Task: estimate the DFT-PBEsol result for Zr4Rh4Bi3Sb (P-43m).
Answer: bulk modulus 141 GPa

Q: What does DFT-PBEsol give for tetragonal Ca4GaSn intermetallic (No. 123)?
A: The bulk modulus is 30 GPa.

Task: estimate the PET-OMat-S (machine-learned potential) result for trigonal strontium iron fluoride (SrFe2F6) (No. 162) (remark: doubtful: it relaxed to a cell whose proportions differ from the given one's by over 8%).
Answer: bulk modulus 62 GPa

Q: What does DFT-PBEsol give for orthorhombic ordered Mg0.2Cd0.8S0.2Se0.8 (No. 44)?
A: The bulk modulus is 53 GPa.

Task: estimate the DFT-PBEsol result for hexagonal LaInAl intermetallic (No. 194).
Answer: bulk modulus 65 GPa

Q: What does DFT-PBEsol give for tetragonal Zr2Sn intermetallic (No. 140)?
A: The bulk modulus is 112 GPa.

Task: estimate the DFT-PBEsol result for monoclinic ordered Sr0.25Ca0.75Ge (No. 8).
Answer: bulk modulus 48 GPa

Task: estimate the MACE-MPA-0 (machine-learned potential) result for cubic LaNi4In intermetallic (No. 216).
Answer: bulk modulus 120 GPa

Q: What does PET-OMAD-S (machine-learned potential) give for orthorhombic STe2Zn3 (No. 36)?
A: The bulk modulus is 56 GPa.

Task: estimate the PET-OMat-S (machine-learned potential) result for Ni4Al3Ge (Im-3m).
Answer: bulk modulus 157 GPa

Task: estimate the DFT-PBEsol result for rhombohedral lithium strontium antimonide (Li4SrSb2) (No. 166).
Answer: bulk modulus 32 GPa

Task: estimate the PET-MAD-S 1.6 (machine-learned potential) result for Cs2ZnF4 (I4/mmm).
Answer: bulk modulus 36 GPa